First-principles data

[a dielectric-dependent hybrid + spin-orbit coupling] LaₓY₁₋ₓAlO₃ (x = 0.5)/AgTaₓSb₁₋ₓO₃ (x = 0.25) heterostructure on a (001) La₀.₅Y₀.₅Al₀.₂₅Ga₀.₇₅O₃ substrate (remark: this method failed a lab check: barrier for electrons): conduction-band offset (second layer minus the first layer) = -3.629 eV
[r2SCAN+rVV10] Al(111)/As₂Se₃(010) stack: d_min (film–substrate) = 2.54 Å, interface dipole Δ = -0.43 eV
[r2SCAN+rVV10] TiSi₂(010) (Cmcm)/hexagonal La(0001) stack: interface separation energy = 3.24 J/m², d_min (film–substrate) = 3.00 Å, contact potential difference = 1.88 eV
[r2SCAN+rVV10 with HSE06 band edges] TiH₂(112)/Si₂CN₄(100) stack (remark: this method failed a lab check: a barrier's change between two metals on one substrate): n-type SBH = 2.78 eV, p-type SBH = 2.99 eV
[r2SCAN with HSE06 band edges] WC/β-Ga₂O₃(001) (remark: this method failed its lab check): n-type SBH = 0.67 eV, p-type SBH = 3.52 eV
[r2SCAN+rVV10 with HSE06 band edges] ZrS₂(0001)/SrMg₂N₂(0001): valence-band offset (film minus the substrate) = -0.78 eV, conduction-band offset (film minus the substrate) = -2.06 eV
[DFT-r2SCAN] crystalline Ru₃Cr gate electrode on a-ZrO₂, interfacial oxygen 4.5 nm⁻² (remark: a learned potential made the glass; this method failed its lab check): Φ_m,eff = 4.556 eV
[r2SCAN with HSE06 band edges] Zr₂Cu/Ge(100) (remark: this method failed its lab check): n-type SBH = 0.56 eV, p-type SBH = 0.09 eV
[r2SCAN+rVV10] NbRu(101)/BaZrO₃(100) stack (remark: this method failed a lab check: work of separation): interface separation energy = 2.31 J/m²
[r2SCAN+rVV10] RuO₂(100)/WO₃(001) stack (remark: this method failed a lab check: work of separation): interface separation energy = 0.65 J/m²
[r2SCAN with HSE06 band edges] Dy on In2AsP(001) (remark: this method failed a lab check: a barrier's change between two contacts on one III–V crystal; this method failed a lab check: a barrier's change between two nitrides or other such compounds on Si or Ge; 4f levels left out): n-type SBH = -0.37 eV, p-type SBH = 1.12 eV
[r2SCAN+rVV10] ZrSi₂(021)/Ba₂PCl(0001) stack (remark: this method failed a lab check: work of separation): interface separation energy = 0.48 J/m²